monoclinic RhSi (P21/c)
functional: PBEsol
calculated band gap: 0.00 eV

trigonal PbMgSe2 (P3m1), at 2 GPa
functional: PBE
hole mass (harmonic mean over directions): 0.533 m_e

cubic Mg2PtPd (Fm-3m), +1% strain applied along the [111] axis
functional: rSCAN
density of states within about 0.2 eV of the Fermi level: 0.346 states/eV per atom
mean Fermi velocity: 8.149 10⁵ m/s
energy relative to the unstrained cell: 0.881 meV/atom
uniaxial stress, positive in tension: 1.801 GPa

trigonal Ga2NP (P3m1)
functional: PET-MAD-S 1.6 (machine-learned potential)
elastic constant C44: 53.51 GPa

Pd3Nb2Se8 (Pbam)
functional: r2SCAN
hole mass (harmonic mean over directions): 0.740 m_e

rhombohedral Ta2Mo2O11 (R-3m), +0.75% strain applied along the [11-20] axis
functional: PET-OMat-S+D3(BJ) (machine-learned potential)
energy relative to the unstrained cell: 0.326 meV/atom
uniaxial stress, positive in tension: 0.874 GPa

monoclinic Sc5AlN6 (C2/m)
functional: r2SCAN
remark: doubtful
mean electron effective mass: 0.27 electron masses

orthorhombic FeCoB (Fmmm), +1.6% (100) biaxial strain
functional: PBE
density of states within about 0.2 eV of the Fermi level: 0.689 states/eV per atom
spin polarisation near the Fermi level: -23.74 %
largest spin moment on one atom: 2.024 μB